Relaxed structures from a DFT study of these cases:
- a layer of atomic O on the Si-terminated ZrSi2(021) surface; axes c < a < b, 9.8 O atoms/nm²
- subsurface interstitial O under the Si-terminated ZrSi2(021) surface; axes c < a < b
- inward diffusion of O at the Si-terminated ZrSi2(021) surface; axes c < a < b
- outward diffusion of O at the Si-terminated ZrSi2(021) surface; axes c < a < b
- the transition state for diffusion of O into the Si-terminated ZrSi2(021) surface; axes c < a < b

They can include metastable forms, forms that only their symmetry keeps from distorting, and reference structures, such as a clean host or a free molecule. Many lattices were held, and may come from another functional. Learned potentials proposed many of the starting structures, and made any amorphous part.

A slab (6 O, 32 Si and 16 Zr atoms), relaxed in rev-vdW-DF2 with the first 16 atoms held:
54
Lattice="8.4584 0 0 -1.6152 7.2137 0 0 0 25.7" pbc="T T F"
Si 7.926 1.775 5.5
Si 7.119 5.381 5.5
Si 4.59 1.028 5.852
Si 3.782 4.634 5.852
Zr 1.922 0.43 6.544
Zr 1.115 4.037 6.544
Zr 6.049 3.248 6.8
Zr 5.241 6.855 6.8
Si 3.381 2.651 7.493
Si 2.574 6.258 7.493
Si 0.045 1.904 7.844
Si -0.763 5.511 7.844
Si 6.331 1.417 8.789
Si 5.524 5.024 8.789
Si 2.995 0.67 9.141
Si 2.187 4.277 9.141
Zr 0.32 0.071 9.855
Zr -0.485 3.679 9.85
Zr 4.456 2.886 10.139
Zr 3.651 6.507 10.134
Si 1.789 2.299 10.801
Si 0.982 5.904 10.808
Si 6.898 1.547 11.143
Si 6.071 5.144 11.136
Si 4.759 1.058 12.136
Si 3.866 4.664 12.053
Si 0.59 3.931 12.449
Si 1.404 0.314 12.462
Zr 6.386 3.335 13.148
Zr 5.581 6.914 13.117
Zr 2.867 2.534 13.423
Zr 2.066 6.152 13.438
Si 0.195 1.911 14.115
Si -0.591 5.564 14.16
Si 4.418 4.808 14.351
Si 5.412 1.18 14.501
Si 2.236 4.249 15.44
Si 3.3 0.796 15.5
Si 7.47 3.608 15.694
Si 6.499 7.142 15.738
Zr 4.726 3.133 16.311
Zr 3.846 6.368 16.512
Zr 1.134 2.039 16.804
Zr 0.62 6.044 17.034
Si 6.481 5.192 17.244
Si 6.65 1.618 17.521
O 4.953 4.918 17.77
Si 2.493 3.979 17.936
Si 3.967 1.288 17.952
O 2.433 5.647 18.094
O 2.479 0.642 18.288
O -0.372 1.748 18.258
O 5.501 0.531 18.35
O -0.827 5.44 18.357

A slab (6 O, 32 Si and 16 Zr atoms), relaxed in rev-vdW-DF2 with the first 16 atoms held:
54
Lattice="8.4584 0 0 -1.6152 7.2137 0 0 0 25.7" pbc="T T F"
Si 7.926 1.775 5.5
Si 7.119 5.381 5.5
Si 4.59 1.028 5.852
Si 3.782 4.634 5.852
Zr 1.922 0.43 6.544
Zr 1.115 4.037 6.544
Zr 6.049 3.248 6.8
Zr 5.241 6.855 6.8
Si 3.381 2.651 7.493
Si 2.574 6.258 7.493
Si 0.045 1.904 7.844
Si -0.763 5.511 7.844
Si 6.331 1.417 8.789
Si 5.524 5.024 8.789
Si 2.995 0.67 9.141
Si 2.187 4.277 9.141
Zr 0.319 0.071 9.846
Zr -0.487 3.676 9.845
Zr 4.465 2.893 10.121
Zr 3.657 6.5 10.121
Si 1.781 2.289 10.825
Si 0.972 5.895 10.825
Si 6.887 1.543 11.145
Si 6.082 5.149 11.144
Si 4.701 1.057 12.067
Si 3.895 4.663 12.065
Si 1.402 0.304 12.473
Si 0.594 3.91 12.472
Zr 6.401 3.33 13.15
Zr 5.591 6.934 13.146
Zr 2.864 2.536 13.415
Zr 2.058 6.137 13.413
Si 0.186 1.924 14.257
Si -0.618 5.531 14.27
Si 5.274 1.193 14.37
Si 4.459 4.791 14.367
Si 3.14 0.698 15.446
Si 2.331 4.305 15.48
Si 7.456 3.519 15.785
Si 6.641 7.129 15.778
Zr 3.961 6.553 16.248
Zr 4.754 2.954 16.269
Zr 1.285 2.071 17.016
Zr 0.501 5.74 17.087
Si 6.661 1.457 17.613
Si 5.857 5.073 17.606
Si 3.953 0.772 17.823
Si 3.17 4.382 17.879
O -0.379 1.849 18.291
O -1.193 5.479 18.297
O 2.384 0.653 18.356
O 1.61 4.422 18.421
O 5.165 1.816 18.503
O 4.366 5.501 18.475

A slab (6 O, 32 Si and 16 Zr atoms), relaxed in rev-vdW-DF2 with the first 16 atoms held:
54
Lattice="8.4584 0 0 -1.6152 7.2137 0 0 0 25.7" pbc="T T F"
Si 7.926 1.775 5.5
Si 7.119 5.381 5.5
Si 4.59 1.028 5.852
Si 3.782 4.634 5.852
Zr 1.922 0.43 6.544
Zr 1.115 4.037 6.544
Zr 6.049 3.248 6.8
Zr 5.241 6.855 6.8
Si 3.381 2.651 7.493
Si 2.574 6.258 7.493
Si 0.045 1.904 7.844
Si -0.763 5.511 7.844
Si 6.331 1.417 8.789
Si 5.524 5.024 8.789
Si 2.995 0.67 9.141
Si 2.187 4.277 9.141
Zr 0.32 0.07 9.846
Zr -0.487 3.676 9.845
Zr 4.465 2.893 10.121
Zr 3.657 6.5 10.121
Si 1.78 2.289 10.824
Si 0.972 5.895 10.824
Si 6.888 1.543 11.145
Si 6.081 5.149 11.145
Si 4.701 1.056 12.067
Si 3.894 4.663 12.066
Si 1.401 0.303 12.472
Si 0.593 3.91 12.472
Zr 6.4 3.328 13.149
Zr 5.591 6.934 13.148
Zr 2.864 2.533 13.414
Zr 2.056 6.138 13.413
Si 0.186 1.923 14.261
Si -0.62 5.529 14.266
Si 5.271 1.189 14.369
Si 4.461 4.793 14.367
Si 3.137 0.697 15.455
Si 2.329 4.305 15.467
Si 7.452 3.519 15.783
Si 6.642 7.127 15.781
Zr 4.756 2.948 16.262
Zr 3.954 6.552 16.254
Zr 1.289 2.092 17.035
Zr 0.489 5.721 17.062
Si 6.658 1.456 17.613
Si 5.851 5.065 17.611
Si 3.957 0.768 17.838
Si 3.157 4.374 17.857
O -0.385 1.856 18.292
O -1.196 5.471 18.295
O 2.387 0.69 18.369
O 1.59 4.352 18.391
O 5.162 1.838 18.495
O 4.355 5.47 18.485

A slab (6 O, 32 Si and 16 Zr atoms), relaxed in rev-vdW-DF2 with the first 16 atoms held:
54
Lattice="8.4584 0 0 -1.6152 7.2137 0 0 0 25.7" pbc="T T F"
Si 7.926 1.775 5.5
Si 7.119 5.381 5.5
Si 4.59 1.028 5.852
Si 3.782 4.634 5.852
Zr 1.922 0.43 6.544
Zr 1.115 4.037 6.544
Zr 6.049 3.248 6.8
Zr 5.241 6.855 6.8
Si 3.381 2.651 7.493
Si 2.574 6.258 7.493
Si 0.045 1.904 7.844
Si -0.763 5.511 7.844
Si 6.331 1.417 8.789
Si 5.524 5.024 8.789
Si 2.995 0.67 9.141
Si 2.187 4.277 9.141
Zr 0.317 0.071 9.849
Zr -0.49 3.68 9.85
Zr 4.46 2.886 10.133
Zr 3.653 6.507 10.134
Si 1.777 2.294 10.812
Si 0.974 5.901 10.813
Si 6.899 1.548 11.149
Si 6.075 5.144 11.142
Si 4.754 1.069 12.131
Si 3.883 4.658 12.057
Si 1.407 0.322 12.43
Si 0.597 3.933 12.438
Zr 5.59 6.928 13.141
Zr 6.397 3.336 13.153
Zr 2.86 2.546 13.402
Zr 2.063 6.143 13.407
Si 0.215 1.902 14.238
Si -0.599 5.554 14.212
Si 4.427 4.774 14.354
Si 5.36 1.214 14.489
Si 3.193 0.713 15.41
Si 2.268 4.272 15.434
Si 7.529 3.598 15.696
Si 6.647 7.171 15.682
Zr 4.697 3.077 16.393
Zr 3.973 6.467 16.376
Zr 1.253 1.975 16.948
Zr 0.521 5.934 16.948
O 5.237 5.113 17.437
Si 3.912 0.934 17.779
Si 2.548 4.281 17.753
Si 6.668 4.41 17.791
Si 6.657 1.447 17.899
O 2.417 0.444 18.311
O -0.236 1.487 18.319
O 6.071 2.968 18.426
O -0.682 5.287 18.531
O 5.398 0.45 18.577

A slab (6 O, 32 Si and 16 Zr atoms), relaxed in rev-vdW-DF2 with the first 16 atoms held:
54
Lattice="8.4584 0 0 -1.6152 7.2137 0 0 0 25.7" pbc="T T F"
Si 7.926 1.775 5.5
Si 7.119 5.381 5.5
Si 4.59 1.028 5.852
Si 3.782 4.634 5.852
Zr 1.922 0.43 6.544
Zr 1.115 4.037 6.544
Zr 6.049 3.248 6.8
Zr 5.241 6.855 6.8
Si 3.381 2.651 7.493
Si 2.574 6.258 7.493
Si 0.045 1.904 7.844
Si -0.763 5.511 7.844
Si 6.331 1.417 8.789
Si 5.524 5.024 8.789
Si 2.995 0.67 9.141
Si 2.187 4.277 9.141
Zr 0.317 0.071 9.85
Zr -0.485 3.683 9.848
Zr 4.462 2.886 10.137
Zr 3.646 6.508 10.128
Si 1.781 2.294 10.825
Si 0.975 5.91 10.821
Si 6.89 1.549 11.137
Si 6.057 5.149 11.138
Si 3.838 4.658 12.05
Si 4.742 1.054 12.121
Si 0.613 3.923 12.421
Si 1.408 0.314 12.453
Zr 6.387 3.331 13.139
Zr 5.57 6.939 13.111
Zr 2.868 2.506 13.428
Zr 2.042 6.158 13.443
Si 0.197 1.993 14.224
Si -0.613 5.552 14.171
Si 4.422 4.814 14.318
Si 5.31 1.174 14.487
Si 2.318 4.208 15.437
Si 6.699 7.2 15.606
Si 3.248 0.771 15.686
Si 7.503 3.615 15.674
Zr 4.835 3.124 16.308
Zr 3.882 6.438 16.366
Zr 0.456 5.79 16.773
Zr 1.078 2.127 17.171
O 5.344 4.913 17.416
Si 6.235 6.239 17.737
Si 2.607 4.404 17.768
Si 6.379 1.697 18.236
O 4.949 7.188 18.301
O 7.962 2.119 18.442
O -0.787 6.031 18.427
Si 3.847 2.12 18.481
O 2.386 1.466 18.714
O 5.168 1.833 19.47

A slab (6 O, 32 Si and 16 Zr atoms), relaxed in rev-vdW-DF2 with the first 16 atoms held:
54
Lattice="8.4584 0 0 -1.6152 7.2137 0 0 0 25.7" pbc="T T F"
Si 7.926 1.775 5.5
Si 7.119 5.381 5.5
Si 4.59 1.028 5.852
Si 3.782 4.634 5.852
Zr 1.922 0.43 6.544
Zr 1.115 4.037 6.544
Zr 6.049 3.248 6.8
Zr 5.241 6.855 6.8
Si 3.381 2.651 7.493
Si 2.574 6.258 7.493
Si 0.045 1.904 7.844
Si -0.763 5.511 7.844
Si 6.331 1.417 8.789
Si 5.524 5.024 8.789
Si 2.995 0.67 9.141
Si 2.187 4.277 9.141
Zr 0.322 0.073 9.843
Zr -0.486 3.68 9.854
Zr 4.461 2.886 10.139
Zr 3.648 6.506 10.14
Si 1.787 2.295 10.819
Si 0.977 5.906 10.804
Si 6.898 1.542 11.14
Si 6.07 5.148 11.137
Si 4.763 1.068 12.141
Si 3.895 4.655 12.081
Si 1.407 0.323 12.427
Si 0.593 3.932 12.433
Zr 6.375 3.327 13.131
Zr 5.582 6.942 13.131
Zr 2.875 2.539 13.449
Zr 2.069 6.132 13.41
Si -0.633 5.542 14.136
Si 0.228 1.919 14.232
Si 4.433 4.803 14.391
Si 5.398 1.21 14.533
Si 3.241 0.639 15.398
Si 2.233 4.292 15.468
Si 7.442 3.591 15.63
Si 6.661 7.183 15.656
Zr 4.618 3.039 16.416
Zr 4.016 6.519 16.512
Zr 0.311 5.816 16.811
Zr 1.427 1.957 17.041
O 5.149 4.939 17.593
Si 6.615 4.251 17.8
Si 2.452 4.551 17.787
Si 6.932 1.275 17.894
Si 3.798 0.559 17.981
O 3.468 2.227 18.047
O 2.192 0.171 18.221
O 6.1 2.719 18.287
O -0.035 1.681 18.401
O -0.707 5.096 18.513

A slab (6 O, 32 Si and 16 Zr atoms), relaxed in rev-vdW-DF2 with the first 16 atoms held:
54
Lattice="8.4584 0 0 -1.6152 7.2137 0 0 0 25.7" pbc="T T F"
Si 7.926 1.775 5.5
Si 7.119 5.381 5.5
Si 4.59 1.028 5.852
Si 3.782 4.634 5.852
Zr 1.922 0.43 6.544
Zr 1.115 4.037 6.544
Zr 6.049 3.248 6.8
Zr 5.241 6.855 6.8
Si 3.381 2.651 7.493
Si 2.574 6.258 7.493
Si 0.045 1.904 7.844
Si -0.763 5.511 7.844
Si 6.331 1.417 8.789
Si 5.524 5.024 8.789
Si 2.995 0.67 9.141
Si 2.187 4.277 9.141
Zr 0.323 0.07 9.849
Zr -0.49 3.68 9.85
Zr 4.463 2.89 10.139
Zr 3.65 6.509 10.135
Si 1.785 2.301 10.794
Si 0.987 5.898 10.789
Si 6.888 1.542 11.148
Si 6.084 5.161 11.149
Si 4.729 1.062 12.116
Si 3.91 4.669 12.087
Si 1.41 0.246 12.437
Si 0.591 3.909 12.438
Zr 6.382 3.328 13.146
Zr 5.569 6.938 13.16
Zr 2.86 2.551 13.391
Zr 2.055 6.136 13.411
Si 0.29 1.896 14.099
Si -0.621 5.557 14.131
Si 4.413 4.779 14.404
Si 5.249 1.159 14.492
Si 3.114 0.706 15.399
Si 2.284 4.327 15.473
Si 7.2 2.764 15.656
Si 6.703 7.152 15.671
Zr 4.585 3.011 16.451
Zr 4.041 6.484 16.52
O -0.549 3.879 16.811
Zr 1.226 2.047 17.028
Zr 0.4 5.938 17.029
O 5.464 4.928 17.232
Si 3.812 0.822 17.763
Si 2.557 4.396 17.81
Si 6.845 1.341 18.008
Si 6.741 4.319 18.04
O 2.214 0.486 18.219
O -0.094 1.697 18.505
O 6.085 2.861 18.517
O -0.795 5.425 18.723

A slab (6 O, 32 Si and 16 Zr atoms), relaxed in rev-vdW-DF2 with the first 16 atoms held:
54
Lattice="8.4584 0 0 -1.6152 7.2137 0 0 0 25.7" pbc="T T F"
Si 7.926 1.775 5.5
Si 7.119 5.381 5.5
Si 4.59 1.028 5.852
Si 3.782 4.634 5.852
Zr 1.922 0.43 6.544
Zr 1.115 4.037 6.544
Zr 6.049 3.248 6.8
Zr 5.241 6.855 6.8
Si 3.381 2.651 7.493
Si 2.574 6.258 7.493
Si 0.045 1.904 7.844
Si -0.763 5.511 7.844
Si 6.331 1.417 8.789
Si 5.524 5.024 8.789
Si 2.995 0.67 9.141
Si 2.187 4.277 9.141
Zr 0.32 0.073 9.843
Zr -0.485 3.679 9.848
Zr 4.465 2.885 10.14
Zr 3.648 6.509 10.135
Si 1.782 2.297 10.821
Si 0.975 5.906 10.817
Si 6.894 1.546 11.139
Si 6.078 5.149 11.135
Si 3.902 4.665 12.082
Si 4.765 1.072 12.157
Si 1.413 0.316 12.418
Si 0.585 3.925 12.44
Zr 6.399 3.33 13.136
Zr 5.575 6.928 13.103
Zr 2.867 2.549 13.408
Zr 2.058 6.137 13.421
Si 0.201 1.856 14.208
Si -0.664 5.626 14.204
Si 4.444 4.79 14.395
Si 5.426 1.2 14.56
Si 3.246 0.739 15.395
Si 2.25 4.301 15.442
Si -0.762 3.615 15.601
Si 6.593 7.189 15.727
Zr 4.574 3.063 16.385
Zr 3.983 6.371 16.482
O 6.619 3.329 16.93
Zr 0.467 5.952 16.858
Zr 1.272 2.006 16.999
Si 3.855 0.84 17.768
Si 2.468 4.32 17.768
O 5.028 4.988 17.819
O 2.255 0.473 18.21
Si 6.468 4.358 18.307
O -0.77 5.374 18.359
O -0.014 2.118 18.54
O 6.355 3.31 19.554
Si 7.316 1.906 19.724

A slab (6 O, 32 Si and 16 Zr atoms), relaxed in rev-vdW-DF2 with the first 16 atoms held:
54
Lattice="8.4584 0 0 -1.6152 7.2137 0 0 0 25.7" pbc="T T F"
Si 7.926 1.775 5.5
Si 7.119 5.381 5.5
Si 4.59 1.028 5.852
Si 3.782 4.634 5.852
Zr 1.922 0.43 6.544
Zr 1.115 4.037 6.544
Zr 6.049 3.248 6.8
Zr 5.241 6.855 6.8
Si 3.381 2.651 7.493
Si 2.574 6.258 7.493
Si 0.045 1.904 7.844
Si -0.763 5.511 7.844
Si 6.331 1.417 8.789
Si 5.524 5.024 8.789
Si 2.995 0.67 9.141
Si 2.187 4.277 9.141
Zr 0.32 0.074 9.844
Zr -0.493 3.677 9.849
Zr 4.458 2.9 10.136
Zr 3.655 6.492 10.133
Si 1.78 2.299 10.807
Si 0.975 5.902 10.812
Si 6.88 1.543 11.146
Si 6.082 5.151 11.145
Si 4.699 1.054 12.078
Si 3.931 4.668 12.132
Si 1.398 0.336 12.434
Si 0.587 3.924 12.434
Zr 5.573 6.93 13.133
Zr 6.37 3.327 13.155
Zr 2.847 2.544 13.4
Zr 2.067 6.125 13.413
Si -0.592 5.558 14.138
Si 0.155 1.964 14.225
Si 5.248 1.163 14.403
Si 4.484 4.771 14.508
Si 3.179 0.732 15.446
Si 2.272 4.252 15.456
Si 6.709 7.168 15.599
Si 7.394 3.743 15.703
Zr 4.709 2.856 16.454
Zr 3.938 6.507 16.525
Zr 0.454 5.873 16.893
Zr 1.132 2.037 16.988
O 6.145 1.275 17.11
Si 2.6 4.26 17.753
Si 6.41 4.733 17.926
Si 3.644 0.819 18.024
O 5.213 5.828 17.961
O 2.003 0.461 18.189
O -0.261 2.124 18.412
O 5.789 3.312 18.522
O -0.646 5.23 18.507
Si 6.608 1.758 18.69

A slab (6 O, 32 Si and 16 Zr atoms), relaxed in rev-vdW-DF2 with the first 16 atoms held:
54
Lattice="8.4584 0 0 -1.6152 7.2137 0 0 0 25.7" pbc="T T F"
Si 7.926 1.775 5.5
Si 7.119 5.381 5.5
Si 4.59 1.028 5.852
Si 3.782 4.634 5.852
Zr 1.922 0.43 6.544
Zr 1.115 4.037 6.544
Zr 6.049 3.248 6.8
Zr 5.241 6.855 6.8
Si 3.381 2.651 7.493
Si 2.574 6.258 7.493
Si 0.045 1.904 7.844
Si -0.763 5.511 7.844
Si 6.331 1.417 8.789
Si 5.524 5.024 8.789
Si 2.995 0.67 9.141
Si 2.187 4.277 9.141
Zr 0.319 0.073 9.841
Zr -0.487 3.679 9.85
Zr 4.463 2.888 10.14
Zr 3.649 6.503 10.136
Si 1.783 2.296 10.817
Si 0.975 5.907 10.813
Si 6.89 1.546 11.14
Si 6.082 5.149 11.137
Si 4.753 1.063 12.14
Si 3.921 4.67 12.101
Si 1.406 0.325 12.422
Si 0.578 3.926 12.44
Zr 6.385 3.327 13.149
Zr 5.586 6.933 13.104
Zr 2.867 2.551 13.399
Zr 2.053 6.127 13.42
Si 0.182 1.884 14.191
Si -0.648 5.608 14.189
Si 4.453 4.815 14.436
Si 5.382 1.153 14.53
Si 3.185 0.713 15.374
Si 2.249 4.289 15.44
Si 7.612 3.663 15.667
Si 6.625 7.203 15.69
Zr 4.546 2.959 16.304
Zr 4.001 6.397 16.603
Zr 0.498 5.935 16.899
Zr 1.184 2.016 17.004
O 6.412 3.674 16.952
Si 3.79 0.867 17.764
Si 2.559 4.258 17.758
O 5.133 5.63 18.131
O 2.193 0.523 18.217
Si 6.391 4.63 18.394
O -0.657 5.375 18.44
O -0.205 2.172 18.451
O 6.221 3.48 19.546
Si 7.169 2.064 19.699

A slab (6 O, 32 Si and 16 Zr atoms), relaxed in rev-vdW-DF2 with the first 16 atoms held:
54
Lattice="8.4584 0 0 -1.6152 7.2137 0 0 0 25.7" pbc="T T F"
Si 7.926 1.775 5.5
Si 7.119 5.381 5.5
Si 4.59 1.028 5.852
Si 3.782 4.634 5.852
Zr 1.922 0.43 6.544
Zr 1.115 4.037 6.544
Zr 6.049 3.248 6.8
Zr 5.241 6.855 6.8
Si 3.381 2.651 7.493
Si 2.574 6.258 7.493
Si 0.045 1.904 7.844
Si -0.763 5.511 7.844
Si 6.331 1.417 8.789
Si 5.524 5.024 8.789
Si 2.995 0.67 9.141
Si 2.187 4.277 9.141
Zr 0.297 0.07 9.856
Zr -0.508 3.673 9.891
Zr 4.438 2.884 10.141
Zr 3.652 6.503 10.155
Si 1.8 2.368 10.793
Si 1.037 5.843 10.8
Si 6.773 1.571 11.134
Si 5.981 5.07 11.137
O 0.268 0.065 12.072
Si 3.857 4.637 12.123
Si 4.722 1.068 12.205
Si 1.854 0.413 12.302
Si 0.565 3.925 12.473
Zr 6.369 3.329 13.192
Zr 5.436 6.885 13.239
Zr 2.839 2.558 13.47
Zr 2.055 6.11 13.48
Si 0.18 1.96 14.343
Si -0.613 5.508 14.294
Si 4.385 4.742 14.472
Si 5.357 1.215 14.648
Si 3.169 0.694 15.459
Si 2.2 4.258 15.526
Si 7.517 3.61 15.709
Si 6.671 7.176 15.692
Zr 4.57 3.019 16.543
Zr 3.996 6.46 16.586
Zr 1.275 1.965 17.005
Zr 0.454 5.887 16.996
O 5.246 4.977 17.537
Si 3.77 0.788 17.828
Si 6.676 4.242 17.845
Si 2.486 4.284 17.855
Si 6.841 1.243 18.105
O 2.186 0.399 18.29
O 6.03 2.758 18.363
O -0.12 1.749 18.473
O -0.703 5.144 18.589

A slab (6 O, 32 Si and 16 Zr atoms), relaxed in rev-vdW-DF2 with the first 16 atoms held:
54
Lattice="8.4584 0 0 -1.6152 7.2137 0 0 0 25.7" pbc="T T F"
Si 7.926 1.775 5.5
Si 7.119 5.381 5.5
Si 4.59 1.028 5.852
Si 3.782 4.634 5.852
Zr 1.922 0.43 6.544
Zr 1.115 4.037 6.544
Zr 6.049 3.248 6.8
Zr 5.241 6.855 6.8
Si 3.381 2.651 7.493
Si 2.574 6.258 7.493
Si 0.045 1.904 7.844
Si -0.763 5.511 7.844
Si 6.331 1.417 8.789
Si 5.524 5.024 8.789
Si 2.995 0.67 9.141
Si 2.187 4.277 9.141
Zr 0.305 0.072 9.822
Zr -0.478 3.67 9.859
Zr 4.468 2.887 10.143
Zr 3.655 6.507 10.135
Si 1.809 2.284 10.763
Si 0.987 5.953 10.77
Si 6.065 5.157 11.145
Si 6.901 1.559 11.181
Si 4.754 1.045 12.137
Si 3.872 4.676 12.106
Si 1.412 0.236 12.361
Si 0.503 4.015 12.423
Zr 6.239 3.368 13.167
Zr 5.536 6.902 13.174
Zr 2.906 2.521 13.395
Zr 2.035 6.14 13.425
O 0.762 2.661 13.52
Si -0.634 5.548 14.15
Si 4.369 4.785 14.447
Si 5.248 1.169 14.576
Si -0.284 1.826 14.564
Si 3.015 0.699 15.378
Si 2.226 4.272 15.499
Si 7.36 3.718 15.687
Si 6.623 7.028 15.778
Zr 4.533 3.002 16.497
Zr 3.926 6.437 16.578
Zr 0.411 5.836 16.952
Zr 1.189 1.929 17.066
O 5.142 4.982 17.595
Si 3.688 0.766 17.73
Si 2.452 4.239 17.84
Si 6.58 4.252 17.868
Si 6.741 1.217 18.161
O 2.131 0.37 18.274
O 5.955 2.748 18.358
O -0.208 1.72 18.506
O -0.743 5.104 18.584

A slab (6 O, 32 Si and 16 Zr atoms), relaxed in rev-vdW-DF2 with the first 16 atoms held:
54
Lattice="8.4584 0 0 -1.6152 7.2137 0 0 0 25.7" pbc="T T F"
Si 7.926 1.775 5.5
Si 7.119 5.381 5.5
Si 4.59 1.028 5.852
Si 3.782 4.634 5.852
Zr 1.922 0.43 6.544
Zr 1.115 4.037 6.544
Zr 6.049 3.248 6.8
Zr 5.241 6.855 6.8
Si 3.381 2.651 7.493
Si 2.574 6.258 7.493
Si 0.045 1.904 7.844
Si -0.763 5.511 7.844
Si 6.331 1.417 8.789
Si 5.524 5.024 8.789
Si 2.995 0.67 9.141
Si 2.187 4.277 9.141
Zr 0.335 0.051 9.845
Zr -0.502 3.672 9.863
Zr 3.659 6.516 10.073
Zr 4.438 2.932 10.158
Si 1.749 2.303 10.821
Si 0.962 5.888 10.834
Si 7.001 1.473 11.142
Si 6.057 5.144 11.169
Si 3.835 4.84 12.112
Si 4.877 0.726 12.216
O 4.596 2.373 12.282
Si 1.428 0.34 12.436
Si 0.551 3.938 12.465
Zr 6.388 3.281 13.2
Zr 5.617 6.916 13.191
Zr 2.793 2.613 13.455
Zr 1.997 6.124 13.52
Si -0.634 5.532 14.248
Si 0.208 1.876 14.253
Si 4.409 4.784 14.452
Si 5.552 1.143 14.778
Si 3.251 0.734 15.441
Si 2.222 4.277 15.527
Si 7.514 3.583 15.683
Si 6.652 7.161 15.739
Zr 4.606 3.026 16.506
Zr 4.002 6.423 16.634
Zr 1.277 1.978 16.933
Zr 0.458 5.898 16.952
O 5.237 4.965 17.599
Si 3.767 0.807 17.84
Si 6.689 4.244 17.825
Si 2.487 4.274 17.857
Si 6.893 1.232 18.118
O 2.179 0.399 18.248
O 6.073 2.74 18.33
O -0.067 1.752 18.453
O -0.666 5.127 18.558

A slab (6 O, 32 Si and 16 Zr atoms), relaxed in rev-vdW-DF2 with the first 16 atoms held:
54
Lattice="8.4584 0 0 -1.6152 7.2137 0 0 0 25.7" pbc="T T F"
Si 7.926 1.775 5.5
Si 7.119 5.381 5.5
Si 4.59 1.028 5.852
Si 3.782 4.634 5.852
Zr 1.922 0.43 6.544
Zr 1.115 4.037 6.544
Zr 6.049 3.248 6.8
Zr 5.241 6.855 6.8
Si 3.381 2.651 7.493
Si 2.574 6.258 7.493
Si 0.045 1.904 7.844
Si -0.763 5.511 7.844
Si 6.331 1.417 8.789
Si 5.524 5.024 8.789
Si 2.995 0.67 9.141
Si 2.187 4.277 9.141
Zr 0.32 0.073 9.843
Zr -0.484 3.679 9.847
Zr 4.465 2.885 10.14
Zr 3.648 6.51 10.135
Si 1.782 2.297 10.821
Si 0.976 5.906 10.818
Si 6.894 1.546 11.139
Si 6.078 5.149 11.135
Si 3.901 4.666 12.082
Si 4.765 1.073 12.158
Si 1.414 0.316 12.419
Si 0.586 3.926 12.439
Zr 6.4 3.33 13.137
Zr 5.576 6.928 13.104
Zr 2.868 2.55 13.408
Zr 2.059 6.139 13.422
Si 0.203 1.858 14.208
Si -0.663 5.626 14.204
Si 4.444 4.79 14.395
Si 5.428 1.199 14.561
Si 3.25 0.74 15.397
Si 2.25 4.302 15.443
Si -0.762 3.615 15.603
Si 6.595 7.191 15.726
Zr 4.576 3.064 16.385
Zr 3.983 6.369 16.483
O 6.623 3.319 16.934
Zr 0.465 5.954 16.857
Zr 1.275 2.009 17.002
Si 3.856 0.841 17.771
Si 2.468 4.323 17.768
O 5.031 4.98 17.818
O 2.254 0.474 18.209
Si 6.472 4.351 18.308
O -0.77 5.373 18.359
O -0.004 2.126 18.549
O 6.365 3.313 19.563
Si 7.366 1.944 19.774

A slab (6 O, 32 Si and 16 Zr atoms), relaxed in rev-vdW-DF2 with the first 16 atoms held:
54
Lattice="8.4584 0 0 -1.6152 7.2137 0 0 0 25.7" pbc="T T F"
Si 7.926 1.775 5.5
Si 7.119 5.381 5.5
Si 4.59 1.028 5.852
Si 3.782 4.634 5.852
Zr 1.922 0.43 6.544
Zr 1.115 4.037 6.544
Zr 6.049 3.248 6.8
Zr 5.241 6.855 6.8
Si 3.381 2.651 7.493
Si 2.574 6.258 7.493
Si 0.045 1.904 7.844
Si -0.763 5.511 7.844
Si 6.331 1.417 8.789
Si 5.524 5.024 8.789
Si 2.995 0.67 9.141
Si 2.187 4.277 9.141
Zr -0.493 3.679 9.849
Zr 0.317 0.072 9.852
Zr 4.462 2.885 10.135
Zr 3.651 6.505 10.134
Si 1.779 2.3 10.8
Si 0.974 5.9 10.803
Si 6.073 5.152 11.145
Si 6.896 1.545 11.155
Si 4.758 1.063 12.128
Si 3.894 4.66 12.067
Si 1.405 0.329 12.428
Si 0.586 3.945 12.427
Zr 6.385 3.342 13.153
Zr 5.581 6.923 13.169
Zr 2.857 2.53 13.386
Zr 2.061 6.136 13.393
Si -0.604 5.558 14.131
Si 0.218 1.954 14.21
Si 4.407 4.756 14.375
Si 5.333 1.197 14.508
Si 3.207 0.716 15.374
Si 2.224 4.262 15.405
Si 7.603 3.675 15.595
Si 8.293 0.106 15.738
Zr 3.94 6.38 16.431
Zr 4.633 3.03 16.457
Zr 0.491 5.925 16.9
O 7.119 0.527 16.998
Zr 1.358 2.065 16.968
O 5.344 5.035 17.303
Si 2.563 4.34 17.738
Si 6.754 4.289 17.717
Si 3.827 0.792 17.761
O 2.227 0.438 18.206
O 6.092 2.824 18.201
O 0.053 2.159 18.457
O -0.673 5.225 18.492
Si 7.059 1.356 18.671

A slab (6 O, 32 Si and 16 Zr atoms), relaxed in rev-vdW-DF2 with the first 16 atoms held:
54
Lattice="8.4584 0 0 -1.6152 7.2137 0 0 0 25.7" pbc="T T F"
Si 7.926 1.775 5.5
Si 7.119 5.381 5.5
Si 4.59 1.028 5.852
Si 3.782 4.634 5.852
Zr 1.922 0.43 6.544
Zr 1.115 4.037 6.544
Zr 6.049 3.248 6.8
Zr 5.241 6.855 6.8
Si 3.381 2.651 7.493
Si 2.574 6.258 7.493
Si 0.045 1.904 7.844
Si -0.763 5.511 7.844
Si 6.331 1.417 8.789
Si 5.524 5.024 8.789
Si 2.995 0.67 9.141
Si 2.187 4.277 9.141
Zr 0.318 0.074 9.848
Zr -0.488 3.678 9.851
Zr 4.465 2.886 10.136
Zr 3.652 6.507 10.137
Si 1.789 2.296 10.805
Si 0.981 5.898 10.801
Si 6.894 1.545 11.149
Si 6.084 5.15 11.142
Si 4.764 1.067 12.145
Si 3.921 4.668 12.086
Si 1.408 0.33 12.42
Si 0.589 3.938 12.432
Zr 5.578 6.928 13.147
Zr 6.376 3.332 13.154
Zr 2.883 2.545 13.386
Zr 2.067 6.138 13.389
Si 0.232 1.912 14.14
Si -0.611 5.556 14.168
Si 4.428 4.797 14.415
Si 5.393 1.181 14.58
Si 3.191 0.694 15.34
Si 2.272 4.305 15.427
Si 7.564 3.598 15.616
Si 8.255 0.045 15.673
Zr 4.6 3.003 16.437
Zr 4 6.463 16.651
Zr 1.295 2.042 16.832
Zr 0.464 5.899 16.879
O 5.265 4.907 17.377
Si 3.684 0.845 17.737
Si 6.722 4.275 17.738
Si 2.509 4.305 17.771
Si 7.119 1.439 18.048
O 2.111 0.423 18.156
O 6.11 2.781 18.28
O 6.414 0.073 18.452
O 0.081 2.008 18.502
O -0.683 5.193 18.494
